Calculated properties

According to ωB97M-V/SMD//B3LYP-D4 with no outer waters, the [Ga(C3H2O4)3]³⁻ anion in water (octahedral, singlet, ligand bound by 6 carboxyl O; ligand, in any protonation state: malonate) has a partial charge on Ga from IAO population analysis of 1.22 e and a mean intrinsic atomic orbital charge per malonate ligand of -1.41 e.

According to HSE06 ΔSCF on r2SCAN geometries, a hydroxyl's O at interstitial H (charge -1; with two electrons trapped on metals) in amorphous In-Ga-Zn oxide (In:Ga:Zn = 5:1:3) (remark: a learned potential made the glass; without the cell's charged background, about 0.2 eV higher per unit of positive charge; most sites may ionize in a larger cell; some sites aren't minima in HSE06; most sites include a lasting rearrangement of the glass; most sites are probably less stable than at charge +1) has an O 1s core-level shift (CLS) averaged over 26 sites and referenced to the mean O binding energy in the defect-free film of 1.12 eV, a minimum ΔEB(O 1s) over 26 sites, referenced to the mean for O in the defect-free film of 0.21 eV, an O 1s chemical shift with respect to the average O 1s binding energy in the defect-free film, highest of 26 sites of 2.07 eV, a site-averaged oxygen 1s core-electron binding energy shift (ΔCEBE) for the 10 sites bonded to 2 indium and 1 zinc atoms, relative to the oxygen mean in the defect-free film of 1.05 eV and a mean shift in O 1s core-electron binding energy (ΔCEBE) across the 4 sites whose first coordination shell is 3 In, measured from the O average in the defect-free film of 1.04 eV.

At the optB88-vdW//rev-vdW-DF2 level, conversion of Mo(acac)* and O* into Mo* and CH3C(O)2CHC(CH3)O* on an Mo(111) slab (acac: acetylacetonate) (remark: the same calculation in rev-vdW-DF2 missed its lab check; the saddle is only one stage's, and another may be higher; DFT didn't follow the whole path) shows a barrier height from the separately adsorbed reactants of 1.60 eV.

According to LC-ωPBE-D3(BJ)/SMD//B3LYP-D4, oxidation of the Si-H bond of SiH2(SiH3)-H by H2O2 in HF-containing aqueous solution, SiH2(SiH3)-H modelling Si (nonconcerted oxidation, 3 additional explicit H₂O, 1 M preformed etchant complex) (remark: this method missed its lab check) has a G(reactant complex) − G(separated reactants) at 25 °C of 28.0 kJ mol⁻¹, a free energy of activation from the separated reactants to the first transition state at 25 °C (Si–F bond formation with 2 hydrogen transfers) of 87.8 kJ mol⁻¹, a ΔG(separated reactants → intermediate adduct) at 25 °C of 81.6 kJ mol⁻¹, a Gibbs free energy of TS2 (H–O formation, Si–H and O–O cleavage, H transfer) relative to the separated reactants at 25 °C of 153.6 kJ mol⁻¹ and a relative free energy of the product complex (PC) at 25 °C, with the sum of the isolated reactants set to zero of -396.3 kJ mol⁻¹.

At the PBEsol on HSE06 geometries level, Al on Si's site in ZrSiO4 [I41/amd] (charge +1, spin 1, about C2 symmetry, nucleus: Zr with 8 O at 2.06 to 2.30 Å, 2.22 Å from the atom with the most spin, mean of 2 alike) (remark: a lower, rearranged state exists; not a gapped ground state in this method; the isotropic part lacks core polarization) shows a ⁹¹Zr dipolar hyperfine term T (A∥ = a_iso + 2T) of 0.14 MHz.

According to rev-vdW-DF2, an ordered monolayer of the sulfonic acid C18H38O3S (R-SO3H → RSO3* + ½ H2, R = octadecyl) on clean gold (111) surface (1-molecule cell, 3.43 molecules/nm²) (remark: without the herringbone reconstruction) has a number of gauche defects in the chains of 0 per cell, a mean number of adsorbate–substrate bonds of 2 per molecule and an average length of the bonds between the molecule's oxygen and surface gold of 2.28 Å.

At the transition-state theory on r2SCAN+rVV10 level, an isolated Re adatom on Cl-covered Si(111) (Cl bound 1:1 to the top-layer Si atoms) (remark: this method missed its lab check on barriers; it has partly or wholly broken a bond of the surface; assumes that the spin changes freely along the path) shows a per-path rate constant for hopping in the lowest-barrier direction at 25 °C of 0.014 s⁻¹, a per-path rate constant for hopping in the lowest-barrier direction at 100 °C of 11 s⁻¹, a per-path rate constant for hopping in the lowest-barrier direction at 250 °C of 23000 s⁻¹ and a per-path rate constant for hopping in the lowest-barrier direction at 400 °C of 1.6e+06 s⁻¹.

At the DFT-HSE06 level, interstitial F next to interstitial O in zinc-blende SiGe [F-43m] (an ordered alloy, charge 0, spin 1/2, about Cs symmetry, nucleus: Ge with 3 Si at 2.38 to 2.40 Å and 1 O at 2.61 Å, with the most spin) (remark: this charge is never the stable one; sensitive to the k-mesh) shows a local spin population from Voronoi analysis of 0.376 electrons, a site-projected net spin of s character (PAW sphere) of 0.025 electrons, a site-projected net spin of p character (PAW sphere) of 0.194 electrons and an atomic d spin population ρd (PAW sphere) of 0.002 electrons.